Computed values

With r2SCAN, we obtain for Ni3RhPt2 in C2/m a cell volume per atom of 13.1 Å^3/atom. With r2SCAN, we obtain for Ga2ZnGeN4 in I-42m a cell volume per atom of 11.3 Å^3/atom. Calculations on the (001) surface of TiSiS in P4/nmm with r2SCAN yield a non-dissociative H2O adsorption energy with the r2SCAN functional of -0.44 eV. With r2SCAN, we obtain for the (001) surface of Hf3ZnO in Cmcm a surface energy per unit area of 2.04 J/m^2. With r2SCAN, we obtain for In5LiSe8 in R-3m a shear elastic modulus of 22 GPa and a Young's modulus of 57 GPa. Calculations on ZnCaF4 in I4_1/a with r2SCAN+rVV10 yield a ρ of 4.03 g/cm³, a formation energy ΔEcp relative to the most competing phases of 14 meV/atom and a cohesion energy of 4.68 eV atom⁻¹. With r2SCAN, we obtain for Ca7H12F2 in C2/m a cell volume per atom of 13.2 Å^3/atom. Calculations on Rh2ZnSe4 in Fd-3m with r2SCAN yield a net magnetization of 0.00 μB per atom. Calculations on BaHg in Pm-3m with r2SCAN yield a ρ of 7.77 g/cm³, a formation energy ΔEcp relative to the most competing phases of -46 meV/atom, a cohesion energy of 1.84 eV atom⁻¹ and a DOS(EF) of 0.69 per eV per atom. With DD-r2SCANH with spin-orbit coupling, we obtain for ScRbF4 in Cmcm a theoretical energy gap of 12.58 eV. With r2SCAN, we obtain for BiLaBa4Se4 in I4/m a ρ of 5.46 g/cm³, a formation energy ΔEcp relative to the most competing phases of 49 meV/atom and a cohesion energy of 4.57 eV atom⁻¹. Calculations on Mg11Al2O2(NH)2(CN2)9Cl2 in P-3m1 with HSE06 yield a theoretical energy gap of 0.57 eV.